compound  space group  functional  result
KAg3Se2  C2/m  r²SCAN  Bader partial charge averaged over K sites 0.83 e; Bader partial charge averaged over Ag sites 0.23 e; Bader partial charge averaged over Se sites -0.76 e
MgHfCo2  Fm-3m  r²SCAN  Bader partial charge averaged over Mg sites 1.57 e; Bader partial charge averaged over Hf sites 1.23 e; Bader partial charge averaged over Co sites -1.40 e
Sc3Mn2PdGe3  Amm2  r²SCAN  Bader partial charge averaged over Sc sites 1.55 e; Bader partial charge averaged over Mn sites 0.29 e; Bader partial charge averaged over Pd sites -0.93 e; Bader partial charge averaged over Ge sites -1.44 e
Sc4CoGa  C2/c  r²SCAN  Bader partial charge averaged over Sc sites 1.22 e; Bader partial charge averaged over Co sites -2.44 e; Bader partial charge averaged over Ga sites -2.42 e
Sc4NSe3  Cmmm  r²SCAN  Bader partial charge averaged over Sc sites 1.62 e; Bader partial charge averaged over N sites -2.09 e; Bader partial charge averaged over Se sites -1.46 e
MgPtZn  Amm2  r²SCAN  Bader partial charge averaged over Mg sites 1.61 e; Bader partial charge averaged over Pt sites -1.67 e; Bader partial charge averaged over Zn sites 0.07 e
tetragonal Ru2Ge3  -  r²SCAN  Bader partial charge averaged over Ru sites -0.38 e; Bader partial charge averaged over Ge sites 0.26 e
ZrCrZn11  C2/m  r²SCAN  Bader partial charge averaged over Zr sites 1.45 e; Bader partial charge averaged over Cr sites 0.42 e; Bader partial charge averaged over Zn sites -0.17 e